Simulation summary

hexagonal gallium nitride, Mg-Fe pair (Mg_Ga–Fe_Ga), charge -1, spin 5/2, about Cs symmetry, nucleus: Ga with 4 N at 1.91 to 1.96 Å, 3.21 Å from the atom with the most spin, mean of 2 alike | PBEsol on HSE06 geometries | quadrupole coupling eQVzz/h of ⁶⁹Ga -10.7 MHz | net spin on the atom (in its Voronoi cell) 0.013 electrons